When P substituting for Sb (5-fold site) in USb2 (P4/nmm) (1 in 16) is calculated with DFT (r2SCAN) (remark: doubtful: it includes the strain energy of another functional's geometry), the substitution energy is -1.60 eV.
When As on the O site (4-fold site) in güggenite (MgCu₂O₃) (1 in 24) is calculated with DFT (r2SCAN), the density of states within about 0.4 eV of the Fermi level is 0.350 states/eV per atom.
We ran rVV10 on a two-dimensional crystal of Ga4 In2 S3 Te3 (Cm, no. 8) (1 layer) and found that its calculated smallest direct gap is 1.227 eV.
We ran DFT (LDA) on the (100) surface of Sr3InAlSi2 (Imm2) (8.5 Å film) and found that its calculated band gap is 0.00 eV.
When La2 Mg5 Y1 (110) (I4/mmm, no. 139) (5.2 Å film) is calculated with DFT-PBEsol, the density of states within about 0.2 eV of the Fermi level is 0.885 states/eV per atom.
When In on the Ni site in nickel cobalt sulfide (I4₁/amd, no. 141) (1 in 4) is calculated with DFT-PBEsol, the density of states within about 0.4 eV of the Fermi level is 0.505 states/eV per atom.
When the (11-20) surface of Co4PdNi (P3m1) (6.3 Å film) is calculated with PET-OMat-S (machine-learned potential), the surface energy is 2.15 J/m2.
When Cu2 Hf1 S3 (110) (C2/m, no. 12) (3.6 Å film) is calculated with DFT (r2SCAN), the electron affinity is 4.19 eV.